Computed values

DFT-r2SCAN predicts that SiSeS in C2/m has a magnetic moment of 0.0 μB/atom. DFT-r2SCAN predicts that SrO2 in Immm has a magnetic moment of 0.0 μB/atom. DFT-r2SCAN predicts that Zr₂V₃Al in P6₃/mmc has a magnetic moment of 0.1 μB/atom. r²SCAN+U gives WO3 in Pbcn a magnetic moment of 0.0 μB/atom. r²SCAN+U predicts that CuB₂O₄ (copper(II) metaborate) in P4₂/mnm has a magnetic moment of 0.0 μB/atom. DFT-HSE06 predicts that ZnAs (zinc monoarsenide) in P2₁/c has a magnetic moment of 0.0 μB/atom. r²SCANh gives NaNbO₃ (sodium metaniobate) in P3̄1c a magnetic moment of 0.0 μB/atom. DFT-r2SCAN gives NdZn₂GaGe in I4mm (remark: 4f moments left out) a magnetic moment of 0.0 μB/atom. DFT-r2SCAN gives PdPtAl₄ in P4/mmm a magnetic moment of 0.0 μB/atom. DFT-r2SCAN predicts that ZrMo₂N₄ in Cc has a magnetic moment of 0.0 μB/atom. r²SCAN+rVV10 gives AgAl₃Sb₂Te₂ in P4̄m2 a magnetic moment of 0.0 μB/atom. r²SCAN+rVV10 gives Sr3BiN in P63/mmc a magnetic moment of 0.0 μB/atom. optB86b-vdW predicts that Tl2In in I4/mmm has a magnetic moment of 0.0 μB/atom. r²SCAN+U gives W₃Si₂O₁₃ in P1 a magnetic moment of 0.0 μB/atom. DFT-HSE06 gives zinc-blende scandium(III) nitride in F4̄3m a magnetic moment of 0.0 μB/atom. DFT-HSE06 predicts that Hf₃TiSi₄O₁₆ in P4̄m2 has a magnetic moment of 0.0 μB/atom. DFT-HSE06 gives SrCaZnP₂ in Cmc2₁ a magnetic moment of 0.0 μB/atom. r²SCANh predicts that KCuSb2Te4 in R3m has a magnetic moment of 0.0 μB/atom. DFT-HSE06 gives Mg₂ZnS₃ in I4̄m2 a magnetic moment of 0.0 μB/atom. DFT-r2SCAN predicts that ordered Ga₀.₂₅Al₀.₇₅ in R3̄m has a magnetic moment of 0.0 μB/atom. DFT-r2SCAN gives BaPbF₆ (barium hexafluoroplumbate(IV)) in R3̄ a magnetic moment of 0.0 μB/atom. DFT-r2SCAN predicts that NbNF in I4₁md has a magnetic moment of 0.3 μB/atom. DFT-PBEsol predicts that LiVS₂ (lithium vanadium disulfide) in R3m has a magnetic moment of 0.0 μB/atom. HSE06+D3 predicts that WMo₂Se₂S₄ in Cmcm has a magnetic moment of 0.0 μB/atom.